Relaxed structures from a DFT study of interstitial Zn at the 90° Shockley partial in Si (Fd-3m)

They can include metastable forms and reference structures, such as a clean host or a free molecule. Learned potentials proposed many of the starting structures, and made any amorphous part.

The defect in the dipole's cell (Si576Zn), relaxed in r2SCAN:
577
Lattice="18.8433 -18.9121 -0.0004 21.0148 18.9121 -0.0003 0 0 15.3992" pbc="T T T"
Si 16.453 -13.007 0.039
Si 23.084 -12.99 0.044
Si 18.667 -12.211 0.036
Si 25.255 -12.152 0.041
Si 11.923 -9.87 0.028
Si 18.633 -9.851 -0.001
Si 7.474 -6.658 0.046
Si 9.705 -5.795 0.043
Si 31.819 -2.878 0.043
Si 30.684 5.822 0.01
Si 32.933 6.638 0.034
Si 26.248 9.056 0.002
Si 28.487 9.857 0.027
Si 15.177 12.181 0.029
Si 21.762 12.204 0.03
Si 17.374 12.955 0.011
Si 23.976 12.995 0.041
Si 17.313 15.291 0.035
Si 21.012 -16.154 0.09
Si 16.554 -15.366 0.078
Si 9.698 -3.378 0.065
Si 5.079 -2.749 0.099
Si 38.128 -0.398 0.084
Si 35.93 0.384 0.107
Si 35.365 2.707 0.083
Si 8.645 2.899 0.129
Si 4.343 3.569 0.096
Si 23.886 15.355 0.078
Si 19.474 16.145 0.06
Si 2.502 0.401 0.172
Si 4.754 -0.393 0.25
Si 9.093 0.621 0.527
Zn 32.962 -0.412 1.136
Si 11.358 0.629 1.426
Si 15.732 -0.401 1.699
Si 28.806 -0.438 1.724
Si 19.88 -3.555 1.843
Si 13.145 -3.481 1.825
Si 26.45 -3.544 1.849
Si 15.442 -2.748 1.826
Si 22.113 -2.744 1.843
Si 22.35 -0.39 1.795
Si 17.989 0.391 1.769
Si 24.589 0.411 1.77
Si 18.271 2.74 1.826
Si 11.771 2.912 1.787
Si 20.506 3.544 1.843
Si 13.985 3.598 1.809
Si 14.048 5.937 1.849
Si 15.265 -9.888 1.923
Si 21.946 -9.842 1.923
Si 28.522 -9.787 1.875
Si 17.501 -9.087 1.916
Si 24.143 -9.027 1.917
Si 30.745 -6.775 1.878
Si 17.541 -6.717 1.88
Si 24.165 -6.679 1.885
Si 13.08 -5.864 1.878
Si 19.774 -5.917 1.877
Si 26.372 -5.893 1.87
Si 32.915 -5.93 1.947
Si 28.671 -2.812 1.86
Si 24.931 2.753 1.853
Si 27.227 3.495 1.862
Si 20.621 5.902 1.876
Si 27.313 5.871 1.898
Si 16.253 6.705 1.871
Si 22.853 6.697 1.887
Si 9.685 6.807 1.866
Si 16.279 9.049 1.906
Si 22.895 9.059 1.919
Si 11.908 9.819 1.876
Si 18.481 9.84 1.916
Si 25.126 9.846 1.931
Si 17.701 -16.156 2.005
Si 19.896 -15.354 2.007
Si 19.787 -12.998 1.965
Si 15.269 -12.277 1.953
Si 21.984 -12.197 1.963
Si 10.807 -9.038 1.951
Si 10.824 -6.632 1.956
Si 6.321 -5.888 1.976
Si 32.907 -3.575 2.008
Si 6.253 -3.516 2.012
Si 35.126 -2.88 1.995
Si 8.472 -2.652 2.025
Si 35.029 -0.556 2.031
Si 31.69 2.663 1.985
Si 5.441 2.768 2.032
Si 34.062 3.357 1.98
Si 7.568 3.665 2.041
Si 34.043 5.782 1.959
Si 7.508 5.997 1.971
Si 29.574 6.63 1.95
Si 29.598 9.032 1.953
Si 18.456 12.19 1.952
Si 25.109 12.216 1.962
Si 20.651 12.993 1.961
Si 20.557 15.347 1.997
Si 22.751 16.146 2.011
Si 1.441 -0.405 2.098
Si 39.052 0.399 2.078
Si 5.819 0.422 2.199
Si 30.975 0.389 2.192
Si 8.095 -0.313 2.385
Si 12.37 -0.307 3.421
Si 14.661 0.403 3.599
Si 12.025 -2.651 3.741
Si 19.051 -0.406 3.708
Si 25.551 -0.4 3.725
Si 21.295 0.405 3.729
Si 27.759 0.358 3.657
Si 14.988 2.748 3.727
Si 10.77 3.762 3.738
Si 18.624 -9.86 3.845
Si 25.222 -9.822 3.845
Si 14.157 -9.07 3.843
Si 20.839 -9.062 3.841
Si 27.418 -9.044 3.802
Si 14.19 -6.685 3.806
Si 20.866 -6.704 3.807
Si 27.418 -6.724 3.791
Si 29.637 -6.047 3.787
Si 16.442 -5.916 3.799
Si 23.078 -5.899 3.805
Si 29.65 -3.741 3.776
Si 16.541 -3.551 3.758
Si 23.17 -3.546 3.774
Si 18.799 -2.76 3.765
Si 25.384 -2.754 3.769
Si 28.292 2.681 3.816
Si 21.582 2.755 3.771
Si 17.209 3.537 3.754
Si 23.839 3.552 3.783
Si 17.316 5.894 3.791
Si 23.954 5.912 3.813
Si 10.776 6.067 3.779
Si 12.995 6.743 3.779
Si 19.533 6.69 3.805
Si 26.206 6.683 3.827
Si 19.572 9.047 3.839
Si 12.999 9.063 3.801
Si 15.192 9.847 3.829
Si 21.786 9.844 3.849
Si 21.012 -16.156 3.939
Si 16.527 -15.375 3.908
Si 16.437 -13.016 3.881
Si 23.082 -12.993 3.893
Si 18.655 -12.22 3.88
Si 25.253 -12.156 3.889
Si 11.92 -9.876 3.87
Si 7.475 -6.659 3.896
Si 9.706 -5.796 3.893
Si 9.7 -3.378 3.914
Si 5.08 -2.751 3.95
Si 31.769 -2.845 3.947
Si 35.32 2.72 3.913
Si 30.628 3.417 3.945
Si 4.343 3.567 3.946
Si 30.674 5.818 3.906
Si 32.926 6.628 3.883
Si 26.247 9.06 3.855
Si 28.487 9.856 3.88
Si 15.164 12.187 3.867
Si 21.762 12.203 3.882
Si 17.36 12.957 3.895
Si 23.976 12.993 3.893
Si 23.886 15.352 3.93
Si 19.448 16.149 3.933
Si 37.956 -0.405 4.005
Si 2.508 0.401 4.024
Si 8.646 2.899 3.978
Si 17.295 15.293 3.957
Si 4.759 -0.394 4.1
Si 35.685 0.378 4.051
Si 31.138 -0.608 4.364
Si 9.097 0.621 4.375
Si 11.36 0.63 5.275
Si 28.942 -0.646 5.38
Si 15.73 -0.401 5.553
Si 17.987 0.39 5.628
Si 11.771 2.913 5.637
Si 28.516 -9.791 5.725
Si 30.732 -6.78 5.722
Si 17.549 -6.703 5.73
Si 24.146 -6.707 5.733
Si 13.082 -5.865 5.727
Si 19.78 -5.91 5.729
Si 26.35 -5.942 5.716
Si 19.882 -3.551 5.697
Si 26.396 -3.611 5.693
Si 13.146 -3.483 5.675
Si 28.604 -2.933 5.679
Si 15.443 -2.749 5.677
Si 22.114 -2.744 5.7
Si 22.335 -0.39 5.671
Si 24.564 0.418 5.666
Si 18.269 2.74 5.679
Si 24.92 2.759 5.716
Si 20.504 3.544 5.7
Si 27.211 3.512 5.74
Si 13.984 3.598 5.66
Si 14.046 5.937 5.7
Si 20.621 5.902 5.729
Si 16.25 6.707 5.717
Si 22.852 6.698 5.743
Si 9.683 6.805 5.716
Si 11.9 9.815 5.723
Si 17.684 -16.155 5.844
Si 19.883 -15.358 5.85
Si 13.08 -13.031 5.813
Si 19.777 -13.003 5.811
Si 15.308 -12.224 5.803
Si 21.975 -12.206 5.81
Si 15.286 -9.853 5.773
Si 21.936 -9.854 5.771
Si 17.517 -9.067 5.766
Si 10.81 -9.041 5.8
Si 24.131 -9.047 5.766
Si 10.827 -6.634 5.804
Si 32.909 -5.968 5.798
Si 6.322 -5.889 5.827
Si 34.165 3.509 5.838
Si 27.308 5.883 5.76
Si 7.506 5.996 5.82
Si 29.568 6.644 5.823
Si 29.598 9.04 5.812
Si 16.276 9.053 5.751
Si 22.895 9.059 5.772
Si 18.481 9.833 5.771
Si 25.126 9.846 5.785
Si 18.456 12.18 5.812
Si 25.111 12.215 5.813
Si 20.648 12.994 5.81
Si 20.559 15.35 5.85
Si 32.853 -3.633 5.855
Si 6.255 -3.517 5.862
Si 34.995 -2.778 5.852
Si 8.474 -2.653 5.874
Si 1.433 -0.405 5.934
Si 39.041 0.401 5.913
Si 31.93 2.676 5.854
Si 5.443 2.768 5.88
Si 7.568 3.664 5.89
Si 22.752 16.147 5.861
Si 34.584 -0.436 5.975
Si 5.825 0.422 6.046
Si 32.29 0.336 6.148
Si 8.1 -0.313 6.234
Si 12.37 -0.308 7.271
Si 28.013 0.31 7.376
Si 25.72 -0.399 7.516
Si 14.658 0.403 7.451
Si 27.42 -6.727 7.644
Si 29.64 -6.049 7.642
Si 29.643 -3.746 7.62
Si 16.542 -3.548 7.611
Si 23.189 -3.536 7.626
Si 18.801 -2.758 7.619
Si 12.026 -2.652 7.591
Si 25.409 -2.745 7.613
Si 19.049 -0.405 7.57
Si 21.293 0.405 7.599
Si 14.985 2.748 7.577
Si 28.375 2.658 7.623
Si 21.582 2.755 7.627
Si 17.205 3.538 7.604
Si 23.839 3.552 7.646
Si 10.77 3.763 7.588
Si 17.313 5.895 7.639
Si 10.775 6.069 7.63
Si 12.993 6.747 7.63
Si 16.452 -12.998 7.733
Si 23.081 -12.993 7.741
Si 18.667 -12.209 7.731
Si 25.252 -12.157 7.739
Si 11.925 -9.86 7.725
Si 18.633 -9.849 7.696
Si 25.221 -9.824 7.696
Si 14.164 -9.059 7.695
Si 20.847 -9.054 7.692
Si 27.418 -9.046 7.655
Si 7.476 -6.656 7.748
Si 14.193 -6.678 7.658
Si 20.876 -6.696 7.658
Si 16.445 -5.911 7.651
Si 23.09 -5.892 7.655
Si 9.708 -5.797 7.742
Si 30.706 5.796 7.743
Si 23.954 5.913 7.669
Si 19.53 6.689 7.657
Si 26.206 6.684 7.688
Si 32.942 6.653 7.738
Si 19.572 9.043 7.69
Si 12.996 9.069 7.652
Si 26.248 9.061 7.71
Si 15.194 9.841 7.68
Si 21.784 9.846 7.698
Si 28.488 9.861 7.736
Si 15.167 12.176 7.717
Si 21.762 12.205 7.729
Si 17.347 12.992 7.727
Si 23.976 12.996 7.741
Si 21.008 -16.155 7.782
Si 16.553 -15.358 7.765
Si 9.701 -3.38 7.763
Si 31.775 -2.877 7.799
Si 5.082 -2.749 7.797
Si 37.96 -0.402 7.828
Si 35.354 2.748 7.771
Si 8.646 2.9 7.828
Si 30.713 3.381 7.76
Si 4.34 3.567 7.792
Si 17.257 15.344 7.769
Si 23.889 15.354 7.777
Si 19.434 16.153 7.772
Si 4.761 -0.392 7.942
Si 2.509 0.403 7.859
Si 35.696 0.391 7.858
Si 31.333 -0.597 8.188
Si 9.101 0.623 8.223
Si 11.361 0.631 9.124
Si 29.091 -0.602 9.216
Si 15.724 -0.401 9.405
Si 26.437 -3.576 9.541
Si 13.144 -3.481 9.526
Si 19.895 -3.545 9.547
Si 28.656 -2.886 9.526
Si 15.441 -2.748 9.528
Si 22.131 -2.739 9.55
Si 22.41 -0.391 9.5
Si 17.978 0.393 9.48
Si 24.681 0.398 9.475
Si 18.264 2.743 9.529
Si 11.771 2.914 9.487
Si 20.498 3.545 9.549
Si 13.983 3.601 9.51
Si 15.293 -9.844 9.624
Si 21.946 -9.844 9.622
Si 28.517 -9.789 9.578
Si 17.524 -9.06 9.617
Si 24.142 -9.034 9.617
Si 30.735 -6.774 9.58
Si 17.556 -6.697 9.581
Si 24.164 -6.69 9.584
Si 13.082 -5.862 9.579
Si 19.788 -5.904 9.579
Si 26.37 -5.915 9.567
Si 24.962 2.746 9.552
Si 27.267 3.473 9.564
Si 14.045 5.941 9.551
Si 20.618 5.9 9.578
Si 27.33 5.856 9.598
Si 16.251 6.704 9.567
Si 22.848 6.701 9.591
Si 9.683 6.806 9.567
Si 16.278 9.047 9.599
Si 22.894 9.062 9.619
Si 11.9 9.82 9.578
Si 18.477 9.845 9.612
Si 25.124 9.851 9.633
Si 18.45 12.198 9.644
Si 17.703 -16.147 9.695
Si 19.898 -15.35 9.701
Si 13.093 -13.022 9.666
Si 19.788 -12.995 9.662
Si 15.319 -12.214 9.655
Si 21.984 -12.198 9.661
Si 10.812 -9.035 9.653
Si 10.826 -6.629 9.656
Si 32.92 -5.978 9.651
Si 6.322 -5.883 9.675
Si 32.87 -3.647 9.703
Si 6.258 -3.514 9.709
Si 35.008 -2.769 9.701
Si 8.477 -2.652 9.722
Si 39.057 0.407 9.734
Si 31.966 2.658 9.706
Si 5.441 2.769 9.728
Si 34.186 3.52 9.691
Si 7.566 3.666 9.739
Si 7.505 5.997 9.671
Si 29.589 6.626 9.659
Si 29.605 9.031 9.657
Si 25.112 12.219 9.661
Si 20.647 12.996 9.655
Si 20.554 15.35 9.688
Si 22.75 16.148 9.703
Si 1.444 -0.402 9.768
Si 34.678 -0.415 9.821
Si 5.832 0.424 9.887
Si 32.41 0.325 10.014
Si 8.104 -0.312 10.079
Si 12.364 -0.307 11.123
Si 28.121 0.285 11.279
Si 14.652 0.404 11.301
Si 12.023 -2.651 11.442
Si 19.068 -0.404 11.404
Si 25.789 -0.392 11.375
Si 21.323 0.402 11.419
Si 14.984 2.748 11.427
Si 10.768 3.762 11.438
Si 18.639 -9.843 11.547
Si 25.227 -9.815 11.547
Si 14.167 -9.056 11.546
Si 20.853 -9.048 11.543
Si 27.423 -9.033 11.506
Si 14.195 -6.675 11.508
Si 20.885 -6.69 11.508
Si 27.43 -6.71 11.497
Si 29.648 -6.019 11.497
Si 16.448 -5.908 11.5
Si 23.1 -5.883 11.505
Si 29.664 -3.708 11.483
Si 16.545 -3.545 11.459
Si 23.21 -3.527 11.476
Si 18.805 -2.756 11.465
Si 25.435 -2.731 11.465
Si 28.4 2.646 11.48
Si 21.59 2.753 11.465
Si 17.203 3.54 11.456
Si 23.848 3.547 11.471
Si 17.312 5.897 11.491
Si 23.957 5.909 11.507
Si 10.774 6.068 11.48
Si 12.991 6.749 11.482
Si 19.53 6.69 11.502
Si 26.21 6.68 11.516
Si 19.572 9.045 11.53
Si 12.996 9.071 11.505
Si 15.199 9.831 11.53
Si 21.784 9.845 11.546
Si 21.014 -16.151 11.635
Si 16.57 -15.349 11.617
Si 16.462 -12.99 11.584
Si 23.085 -12.987 11.593
Si 18.676 -12.202 11.583
Si 25.256 -12.15 11.59
Si 11.929 -9.858 11.577
Si 7.474 -6.653 11.594
Si 9.706 -5.795 11.593
Si 9.698 -3.378 11.615
Si 31.81 -2.866 11.64
Si 5.084 -2.749 11.643
Si 35.378 2.755 11.62
Si 30.735 3.375 11.603
Si 4.345 3.572 11.644
Si 30.718 5.793 11.589
Si 32.951 6.655 11.589
Si 26.249 9.059 11.55
Si 28.486 9.864 11.574
Si 15.177 12.161 11.565
Si 21.764 12.203 11.574
Si 17.356 12.985 11.574
Si 23.977 12.995 11.588
Si 17.274 15.336 11.609
Si 23.891 15.354 11.62
Si 19.449 16.15 11.618
Si 38.031 -0.398 11.666
Si 2.531 0.408 11.691
Si 35.8 0.41 11.684
Si 8.643 2.9 11.678
Si 4.773 -0.391 11.782
Si 31.432 -0.57 12.016
Si 9.091 0.621 12.077
Si 11.354 0.63 12.977
Si 29.173 -0.578 13.21
Si 15.73 -0.401 13.248
Si 22.403 -0.389 13.337
Si 17.988 0.392 13.317
Si 24.664 0.405 13.299
Si 11.769 2.912 13.338
Si 28.518 -9.785 13.428
Si 30.734 -6.76 13.435
Si 17.557 -6.696 13.43
Si 24.169 -6.682 13.435
Si 13.081 -5.863 13.429
Si 19.789 -5.903 13.428
Si 26.376 -5.9 13.42
Si 26.453 -3.558 13.401
Si 13.145 -3.481 13.376
Si 19.897 -3.544 13.394
Si 28.676 -2.866 13.407
Si 15.442 -2.748 13.376
Si 22.134 -2.738 13.394
Si 18.27 2.742 13.375
Si 24.947 2.751 13.389
Si 20.506 3.545 13.391
Si 27.238 3.494 13.383
Si 13.982 3.599 13.36
Si 14.046 5.938 13.399
Si 20.621 5.903 13.424
Si 27.319 5.87 13.434
Si 16.251 6.707 13.421
Si 22.853 6.697 13.435
Si 9.684 6.808 13.417
Si 11.899 9.831 13.429
Si 13.103 -13.02 13.518
Si 19.79 -12.992 13.515
Si 15.326 -12.213 13.507
Si 21.986 -12.194 13.513
Si 15.295 -9.844 13.475
Si 21.949 -9.84 13.473
Si 17.525 -9.059 13.468
Si 10.81 -9.037 13.503
Si 24.145 -9.027 13.468
Si 10.826 -6.631 13.507
Si 32.931 -5.993 13.496
Si 6.32 -5.887 13.525
Si 32.894 -3.67 13.53
Si 35.031 -2.79 13.544
Si 34.209 3.523 13.546
Si 7.506 5.998 13.521
Si 29.573 6.647 13.484
Si 29.599 9.043 13.495
Si 16.278 9.051 13.456
Si 22.895 9.059 13.467
Si 18.483 9.832 13.457
Si 25.126 9.846 13.48
Si 18.463 12.178 13.483
Si 25.109 12.216 13.51
Si 20.656 12.99 13.502
Si 20.571 15.344 13.531
Si 22.763 16.147 13.549
Si 17.707 -16.147 13.55
Si 19.9 -15.347 13.556
Si 6.252 -3.515 13.561
Si 8.471 -2.652 13.574
Si 1.492 -0.4 13.606
Si 34.82 -0.426 13.629
Si 39.133 0.419 13.56
Si 31.987 2.681 13.556
Si 5.44 2.77 13.581
Si 7.567 3.666 13.59
Si 5.815 0.422 13.746
Si 32.607 0.381 13.788
Si 8.092 -0.313 13.935
Si 12.368 -0.307 14.971
Si 27.96 0.347 15.094
Si 14.659 0.403 15.148
Si 31.028 -0.647 15.21
Si 19.06 -0.405 15.248
Si 25.686 -0.377 15.242
Si 27.421 -6.714 15.349
Si 16.444 -5.913 15.349
Si 16.542 -3.549 15.307
Si 23.198 -3.53 15.326
Si 18.801 -2.758 15.311
Si 12.023 -2.651 15.291
Si 25.418 -2.727 15.316
Si 21.309 0.404 15.259
Si 14.987 2.747 15.275
Si 28.325 2.686 15.313
Si 21.588 2.754 15.314
Si 17.208 3.538 15.303
Si 23.847 3.546 15.321
Si 10.769 3.762 15.288
Si 17.316 5.895 15.34
Si 10.776 6.068 15.329
Si 12.994 6.747 15.328
Si 13 9.069 15.349
Si 25.225 -9.817 15.397
Si 14.16 -9.065 15.395
Si 20.848 -9.052 15.393
Si 27.42 -9.036 15.356
Si 14.191 -6.682 15.359
Si 20.879 -6.694 15.358
Si 29.637 -6.027 15.362
Si 23.093 -5.885 15.355
Si 29.665 -3.715 15.357
Si 30.646 3.423 15.394
Si 23.956 5.908 15.357
Si 19.532 6.691 15.353
Si 26.21 6.677 15.368
Si 19.572 9.048 15.385
Si 15.197 9.844 15.388
Si 21.786 9.845 15.397
